First-principles data

## SrSnN2 (P4/nmm), at 20 GPa
PBEsol results
electron effective mass m*: 0.38 m_e

## ordered Ge0.25Si0.75O2 (C2/m), biaxially strained by +1.6% in the (001) plane
PBEsol results
electron effective mass m*: 0.40 m_e

## PbSnI6 (R3), -2.4% uniaxial strain along [11-20]
rev-vdW-DF2 results
remark: doubtful
electron effective mass m*: 0.82 m_e

## LiAsO3 (R-3c), biaxially strained by +1.5% in the (0001) plane
RPBE results
electron effective mass m*: 0.45 m_e

## ordered Al0.25Ga0.75BNP (P-6m2), biaxially strained by +3% in the (0001) plane
optB88-vdW results
remark: doubtful: the gap is so narrow that the bands may be inverted
electron effective mass m*: 0.12 m_e

## orthorhombic SiSe2 (Ibam), biaxially strained by +3% in the (100) plane
GLLB-SC results
electron effective mass m*: 0.76 m_e

## BrF3 (Cmc2_1), ε_[001] = +2%, uniaxial
LDA results
electron effective mass m*: 1.45 m_e

## ordered Cd0.5Zn0.5S (P3m1), biaxially strained by -0.5% in the (0001) plane
PBEsol results
electron effective mass m*: 0.14 m_e

## ordered Ba0.5Sr0.5ZrO3 (Imm2)
MS2 results
remark: doubtful: the cell may not be fully relaxed
electron effective mass m*: 0.54 m_e

## Ba2ZrSnO6 (P4/mmm), ε_[001] = +3%, uniaxial
PBEsol results
electron effective mass m*: 0.30 m_e

## Zr2SnPtS8 (C2/m), +2.4% biaxial strain in the (100) plane
PBE results
remark: doubtful
electron effective mass m*: 0.47 m_e

## cubic CsSnBr3 (Pm-3m), (110) plane strained biaxially by +1%, remaining dimensions unchanged
GLLB-SC results
electron effective mass m*: 0.18 m_e

## Ba2CaHf3O9 (P-3m1)
PBEsol results
electron effective mass m*: 0.47 m_e

## monoclinic ZrO2 (P21/c), +1% uniaxial strain along [001]
LDA results
electron effective mass m*: 1.41 m_e

## ZnSiO3 (R32), ε_[0001] = -2%, uniaxial
PBEsol results
electron effective mass m*: 0.32 m_e

## K2PtBr4 (P4/mmm), biaxially strained by +1.6% in the (001) plane
PBE results
electron effective mass m*: 0.79 m_e

## PbSrZr2O6 (I-42m)
PBE results
remark: doubtful
electron effective mass m*: 0.50 m_e

## Hf3SnO8 (Fmm2)
PBEsol results
electron effective mass m*: 0.68 m_e

## ordered Na0.5Li0.5NbO3 (R3)
PBEsol results
electron effective mass m*: 1.17 m_e

## 6H-ZnSe (P6_3mc), ε_[1-100] = -1.5%, uniaxial
PBEsol results
electron effective mass m*: 0.10 m_e
experiment: unstrained ZnSe (phase not stated): electron mass 0.16 m_e (4.2 K, photoluminescence)

## gamma-HMnO2 (P21/c), +0.75% shear strain between [100] and [010]
PBEsol results
electron effective mass m*: 1.52 m_e

## CsAg3O2 (P-3m1)
PBE results
electron effective mass m*: 1.28 m_e

## ordered Sn0.5Ge0.5S0.25Se0.75 (Pm), [010], [001] shear strain component = +5.4%
rev-vdW-DF2 results
electron effective mass m*: 0.22 m_e

## ordered Cd0.5Zn0.5S0.5Se0.5 (P3m1), biaxially strained by +1.5% in the (0001) plane
r2SCAN results
electron effective mass m*: 0.14 m_e